r2SCAN gives BaCaSi4 (barium calcium silicide) [Pbam, orthorhombic] an interband ε2 (3 eV) of 7.8 and an interband ε2 (5 eV) of 6.7.
r²SCAN+rVV10 shifted to the HSE06 gap predicts that C10H23NO4 [P-1, triclinic] has an onset of direct absorption at 1 per μm of 5.51 eV, a theoretical onset above band gap of 0.32 eV, an onset of direct absorption at 10 per μm of 5.96 eV, a direct absorption at 589 nm of 0.00 per μm and an efficiency of an ideal solar cell 0.5 μm thick by direct absorption of 0.0 %.
r²SCAN+rVV10 gives Rb5AuSb2 [R-3m] a volume of 40 Å³ per atom.
r2SCAN predicts that the La-Ni-Cu compound La2Ni4Cu5 [Fmmm, orthorhombic] has a nearest neighbours (Ni–Cu) of 2.44 Å and a nearest neighbours (La–Ni) of 2.88 Å.
HSE06 predicts that Sc6SiS5 [C2/m] has a theoretical band gap of 0.0 eV.
HSE06 predicts that Sr4OBr6 [P63mc, hexagonal] has a theoretical least direct gap of 5.74 eV and a theoretical band gap with spin-orbit coupling of 5.69 eV.
r2SCAN predicts that K2Sn(BO3)2 [R-3m] has an electron effective mass of 0.48 electron masses.
r2SCAN predicts that Na3Pu2VSe6 (sodium plutonium vanadium selenide) [C2/m, monoclinic] has a volume of 25 Å³ per atom.